Simulation summary

crystal	system	method	remark	result
OH-terminated α-cristobalite SiO2(101) with 4.9 OH nm⁻² as single silanols	reaction O-H* + TiBr4 → O-TiBr3* + HBr (first ligand exchange), simulation box cross-sectional area: 1.63 nm2	transition-state theory on HSE06-D3(BJ)//r²SCAN+rVV10 with a ωB97M-V cluster correction	r2SCAN+rVV10 missed its lab check on barriers	log10 of the rate of crossing the barrier in s⁻¹ (from the gas at 1 Torr, per free site, 100 °C) 1.4; log10 of the rate of crossing the barrier in s⁻¹ (from the gas at 1 Torr, per free site, 200 °C) 1.0; log10 of the rate of crossing the barrier in s⁻¹ (from the gas at 1 Torr, per free site, 300 °C) 0.7; log10 of the rate of crossing the barrier in s⁻¹ (from the gas at 1 Torr, per free site, 400 °C) 0.6; log10 of the rate constant of crossing the barrier in s⁻¹ (from the adsorbed state, 100 °C) 3.5; log10 of the rate constant of crossing the barrier in s⁻¹ (from the adsorbed state, 200 °C) 5.3
Si(100)-(2×1) passivated with one H per dimer atom (two per dimer)	etch step (*Si)2(*SiH)SiH + HBr(g) → (*Si)2SiHBr + *SiH2 (HBr breaking the Si-Si dimer bond), periodic surface cell, 1.18 nm² in area	transition-state theory on rev-vdW-DF2//r²SCAN+rVV10	r2SCAN+rVV10 missed its lab check on barriers	log10 of the rate of crossing the barrier in s⁻¹ (from the gas at 1 Torr, per free site, 25 °C) -12.6; log10 of the rate of crossing the barrier in s⁻¹ (from the gas at 1 Torr, per free site, 250 °C) -5.9; log10 of the rate of crossing the barrier in s⁻¹ (from the gas at 1 Torr, per free site, 600 °C) -2.2; log10 of the rate constant of crossing the barrier in s⁻¹ (from the adsorbed state, 25 °C) -5.8